Computed values

layer of Br adatoms on the Si-terminated C49-TiSi2(021) surface (a < c < b setting), A = 1.36 nm² by r²SCAN+rVV10//rev-vdW-DF2 (remark: not checked against measurements; the surface itself rearranges) => average formation energy per adsorbate at a coverage of 8.8 nm⁻², relative to gas-phase Br2 -1.80 eV, average formation energy per adsorbate at a coverage of 9.6 nm⁻², relative to gas-phase Br2 -1.71 eV
an adlayer of atomic O on Ru(10-15), 1.35 nm² cell by rev-vdW-DF2 => average formation energy per adsorbate at a coverage of 0.7 nm⁻², relative to gas-phase O2 -3.20 eV, average formation energy per adsorbate at a coverage of 3.0 nm⁻², relative to gas-phase O2 -3.11 eV, average formation energy per adsorbate at a coverage of 5.9 nm⁻², relative to gas-phase O2 -2.79 eV, average formation energy per adsorbate at a coverage of 8.9 nm⁻², relative to gas-phase O2 -2.59 eV, average formation energy per adsorbate at a coverage of 11.8 nm⁻², relative to gas-phase O2 -2.42 eV, average formation energy per adsorbate at a coverage of 13.3 nm⁻², relative to gas-phase O2 -2.32 eV
layer of adsorbed CH on Si-terminated ZrSi2(021) (lattice parameters c < a < b), A = 0.92 nm² by optB88-vdW//rev-vdW-DF2 (remark: not checked against measurements; the surface itself rearranges) => ΔEf per adsorbate at 8.7 nm^-2 vs. CH4(g) and H2(g), mean 1.42 eV, ΔEf per adsorbate at 10.9 nm^-2 vs. CH4(g) and H2(g), mean 1.57 eV
layer of F adatoms on the (211) surface of Rh, A = 1.07 nm² by r²SCAN+rVV10//rev-vdW-DF2 (remark: the surface itself rearranges; the slab's lower magnetic state isn't used) => average formation energy per adsorbate at a coverage of 15.0 nm⁻², relative to gas-phase F2 -2.66 eV
an adlayer of SiH3 on Si/Ti-terminated Ti5Si3(0001), 1.44 nm² cell by r²SCAN+rVV10//rev-vdW-DF2 (remark: not checked against measurements; run without spin, with rev-vdW-DF2's change with spin added; the program warned about an electronic state) => ΔEf per adsorbate at 0.7 nm^-2 vs. SiH4(g) and H2(g), mean -2.20 eV, ΔEf per adsorbate at 2.8 nm^-2 vs. SiH4(g) and H2(g), mean -1.84 eV, ΔEf per adsorbate at 3.5 nm^-2 vs. SiH4(g) and H2(g), mean -1.60 eV, ΔEf per adsorbate at 6.3 nm^-2 vs. SiH4(g) and H2(g), mean -1.08 eV
layer of H adatoms on the (111) surface of Pt, A = 1.29 nm² by rev-vdW-DF2 => average formation energy per adsorbate at a coverage of 0.8 nm⁻², relative to gas-phase H2 -0.46 eV, average formation energy per adsorbate at a coverage of 2.3 nm⁻², relative to gas-phase H2 -0.45 eV, average formation energy per adsorbate at a coverage of 4.7 nm⁻², relative to gas-phase H2 -0.43 eV, average formation energy per adsorbate at a coverage of 7.0 nm⁻², relative to gas-phase H2 -0.42 eV, average formation energy per adsorbate at a coverage of 9.3 nm⁻², relative to gas-phase H2 -0.40 eV, average formation energy per adsorbate at a coverage of 11.7 nm⁻², relative to gas-phase H2 -0.39 eV
an adlayer of atomic N on Al/Co-terminated CoAl(110), 0.91 nm² cell by rev-vdW-DF2 (remark: not checked against measurements; the program warned about an electronic state) => average formation energy per adsorbate at a coverage of 4.4 nm⁻², relative to gas-phase N2 -0.50 eV, average formation energy per adsorbate at a coverage of 6.6 nm⁻², relative to gas-phase N2 -0.38 eV
layer of atomically adsorbed phosphorus on the (010) face of NiSi terminated by Ni and Si (indexed with b < a < c), A = 1.16 nm² by rev-vdW-DF2 (remark: not checked against measurements) => ΔEf per adsorbate at 14.7 nm^-2 vs. PH3(g) and H2(g), mean -0.62 eV
Mo(321) slab with a HCOO adsorbate layer, A = 1.11 nm² by r²SCAN+rVV10//rev-vdW-DF2 => integral formation energy per adsorbate at 0.9 nm⁻² coverage, vs. H2O(g), CH4(g) and H2(g) -0.39 eV, integral formation energy per adsorbate at 2.7 nm⁻² coverage, vs. H2O(g), CH4(g) and H2(g) -0.45 eV, integral formation energy per adsorbate at 3.6 nm⁻² coverage, vs. H2O(g), CH4(g) and H2(g) -0.37 eV, integral formation energy per adsorbate at 5.4 nm⁻² coverage, vs. H2O(g), CH4(g) and H2(g) -0.11 eV, integral formation energy per adsorbate at 8.1 nm⁻² coverage, vs. H2O(g), CH4(g) and H2(g) 0.21 eV, integral formation energy per adsorbate at 9.0 nm⁻² coverage, vs. H2O(g), CH4(g) and H2(g) 0.40 eV
an adlayer of OH on Al-terminated θ-CuAl2(001), 1.46 nm² cell by r²SCAN+rVV10//rev-vdW-DF2 (remark: not checked against measurements; the surface itself rearranges) => ΔEf per adsorbate at 10.9 nm^-2 vs. H2O(g) and H2(g), mean -1.72 eV
an adlayer of CHC on Si-terminated TaSi2(10-12), 1.53 nm² cell by rev-vdW-DF2 (remark: not checked against measurements) => ΔEf per adsorbate at 0.7 nm^-2 vs. CH4(g) and H2(g), mean 2.13 eV, ΔEf per adsorbate at 2.6 nm^-2 vs. CH4(g) and H2(g), mean 2.27 eV, ΔEf per adsorbate at 3.9 nm^-2 vs. CH4(g) and H2(g), mean 2.28 eV, ΔEf per adsorbate at 4.6 nm^-2 vs. CH4(g) and H2(g), mean 2.45 eV
an adlayer of CHC on Si-terminated NbSi2(10-12), 1.53 nm² cell by RPBE//rev-vdW-DF2 (remark: not checked against measurements; the surface itself rearranges; lies above a mixture of thinner and denser layers in rev-vdW-DF2) => ΔEf per adsorbate at 9.8 nm^-2 vs. CH4(g) and H2(g), mean 3.91 eV
W(110) slab with a C2H5 adsorbate layer, A = 1.14 nm² by rev-vdW-DF2 => ΔEf per adsorbate at 8.8 nm^-2 vs. CH4(g) and H2(g), mean 1.30 eV
iodine adatom layer on the IrAl(110) surface exposing both aluminum and iridium, A = 1.02 nm² by optB88-vdW//rev-vdW-DF2 (remark: not checked against measurements) => average formation energy per adsorbate at a coverage of 6.8 nm⁻², relative to gas-phase I2 -1.44 eV, average formation energy per adsorbate at a coverage of 7.8 nm⁻², relative to gas-phase I2 -1.28 eV, average formation energy per adsorbate at a coverage of 8.8 nm⁻², relative to gas-phase I2 -1.01 eV
NH2(ads) layer on MoSi2(110) (tetragonal phase, Mo/Si-term.), A = 1.25 nm² by RPBE//rev-vdW-DF2 (remark: not checked against measurements; the surface itself rearranges; at best metastable in rev-vdW-DF2; lies above a mixture of thinner and denser layers in rev-vdW-DF2) => ΔEf per adsorbate at 13.6 nm^-2 vs. NH3(g) and H2(g), mean 0.49 eV
an adlayer of CH3O on Al-terminated Al3Ti(110), 1.4 nm² cell by rev-vdW-DF2 (remark: not checked against measurements) => integral formation energy per adsorbate at 0.7 nm⁻² coverage, vs. CH4(g), H2O(g) and H2(g) -0.27 eV, integral formation energy per adsorbate at 2.9 nm⁻² coverage, vs. CH4(g), H2O(g) and H2(g) -0.35 eV, integral formation energy per adsorbate at 4.3 nm⁻² coverage, vs. CH4(g), H2O(g) and H2(g) -0.30 eV, integral formation energy per adsorbate at 5.7 nm⁻² coverage, vs. CH4(g), H2O(g) and H2(g) -0.26 eV, integral formation energy per adsorbate at 7.1 nm⁻² coverage, vs. CH4(g), H2O(g) and H2(g) -0.23 eV
adlayer of dmap on Ni-terminated δ-Ni2Si(100) (axes b < a < c), 1.57 nm² cell, dmap: 1-dimethylamino-2-propoxide by optB88-vdW//rev-vdW-DF2 (remark: not checked against measurements) => E_form per adsorbate (average), coverage 0.6 nm⁻², gas-phase references CH4, H2O, NH3 and H2 2.34 eV, E_form per adsorbate (average), coverage 1.3 nm⁻², gas-phase references CH4, H2O, NH3 and H2 2.39 eV, E_form per adsorbate (average), coverage 1.9 nm⁻², gas-phase references CH4, H2O, NH3 and H2 2.49 eV, E_form per adsorbate (average), coverage 2.5 nm⁻², gas-phase references CH4, H2O, NH3 and H2 2.86 eV, E_form per adsorbate (average), coverage 3.2 nm⁻², gas-phase references CH4, H2O, NH3 and H2 3.10 eV
adlayer of Me-amd on Al/Ni-terminated NiAl(110), 0.94 nm² cell, Me-amd: N,N'-dimethylacetamidinate by rev-vdW-DF2 (remark: not checked against measurements) => integral formation energy per adsorbate at 1.1 nm⁻² coverage, vs. CH4(g), NH3(g) and H2(g) 3.18 eV, integral formation energy per adsorbate at 2.1 nm⁻² coverage, vs. CH4(g), NH3(g) and H2(g) 3.20 eV, integral formation energy per adsorbate at 3.2 nm⁻² coverage, vs. CH4(g), NH3(g) and H2(g) 3.38 eV, integral formation energy per adsorbate at 4.3 nm⁻² coverage, vs. CH4(g), NH3(g) and H2(g) 3.82 eV
cyclopentadienyl (Cp) adlayer on Ir(211), A = 1.82 nm² by r²SCAN+rVV10//rev-vdW-DF2 (remark: not checked against measurements) => ΔEf per adsorbate at 3.8 nm^-2 vs. CH4(g) and H2(g), mean 4.80 eV
OH* on Si-terminated IrSi(011) (axis setting b < a < c), A = 1.57 nm² by rev-vdW-DF2 (remark: not checked against measurements; may be far too high, as forms that rebuild the surface were set aside) => ΔEf per adsorbate at 6.4 nm^-2 vs. H2O(g) and H2(g), mean -1.08 eV
NH2 adsorbed on Co/Si-terminated CoSi2(110), A = 1.21 nm² by r²SCAN+rVV10//rev-vdW-DF2 (remark: not checked against measurements) => ΔEf per adsorbate at 13.2 nm^-2 vs. NH3(g) and H2(g), mean -0.44 eV
NH2 adsorbed on N/Ti-terminated TiN(100), A = 1.07 nm² by rev-vdW-DF2 (remark: not checked against measurements) => ΔEf per adsorbate at 0.9 nm^-2 vs. NH3(g) and H2(g), mean -0.32 eV, ΔEf per adsorbate at 3.7 nm^-2 vs. NH3(g) and H2(g), mean -0.38 eV, ΔEf per adsorbate at 5.6 nm^-2 vs. NH3(g) and H2(g), mean -0.38 eV, ΔEf per adsorbate at 7.5 nm^-2 vs. NH3(g) and H2(g), mean -0.37 eV, ΔEf per adsorbate at 9.3 nm^-2 vs. NH3(g) and H2(g), mean -0.34 eV, ΔEf per adsorbate at 11.2 nm^-2 vs. NH3(g) and H2(g), mean -0.30 eV
Si-terminated NiSi2(111) with an adlayer of CN, A = 1.15 nm² by optB88-vdW//rev-vdW-DF2 (remark: not checked against measurements; the surface itself rearranges; may be far too high, as forms that rebuild the surface were set aside) => integral formation energy per adsorbate at 15.6 nm⁻² coverage, vs. CH4(g), NH3(g) and H2(g) 2.80 eV
CN* on Si-terminated PtSi(011) (axis setting b < a < c), A = 1.58 nm² by rev-vdW-DF2 (remark: not checked against measurements; the surface itself rearranges; at best metastable in rev-vdW-DF2; a forced packing, past saturation) => integral formation energy per adsorbate at 10.8 nm⁻² coverage, vs. CH4(g), NH3(g) and H2(g) 3.10 eV
adsorbed layer of oxygen atoms on the mixed Mo–N termination of beta-Mo2N(001), A = 1.08 nm² by r²SCAN+rVV10//rev-vdW-DF2 (remark: not checked against measurements; the surface itself rearranges; at best metastable in rev-vdW-DF2; the program warned about an electronic state; may be far too high, as forms that rebuild the surface were set aside) => average formation energy per adsorbate at a coverage of 17.6 nm⁻², relative to gas-phase O2 -2.74 eV
Cu(111) slab with a SiCl adsorbate layer, A = 0.9 nm² by rev-vdW-DF2 (remark: lies above a mixture of thinner and denser layers in rev-vdW-DF2) => integral formation energy per adsorbate at 2.2 nm⁻² coverage, vs. SiH4(g), HCl(g) and H2(g) -1.14 eV
CH adsorbed on Al/Sc-terminated Al3Sc(111), A = 1.16 nm² by RPBE//rev-vdW-DF2 (remark: not checked against measurements; the surface itself rearranges; lies above a mixture of thinner and denser layers in rev-vdW-DF2) => ΔEf per adsorbate at 6.9 nm^-2 vs. CH4(g) and H2(g), mean 1.63 eV
an adlayer of NH2 on Al-terminated Al3Ta(110), 1.4 nm² cell by r²SCAN+rVV10//rev-vdW-DF2 (remark: not checked against measurements; the surface itself rearranges; at best metastable in rev-vdW-DF2; may be far too high, as forms that rebuild the surface were set aside) => ΔEf per adsorbate at 15.8 nm^-2 vs. NH3(g) and H2(g), mean -0.32 eV
an adlayer of acac on Ru/Si-terminated CsCl-type RuSi(110), 1.7 nm² cell, acac: acetylacetonate by optB88-vdW//rev-vdW-DF2 (remark: not checked against measurements; the surface itself rearranges; a forced packing, past saturation) => integral formation energy per adsorbate at 4.7 nm⁻² coverage, vs. CH4(g), H2O(g) and H2(g) 5.24 eV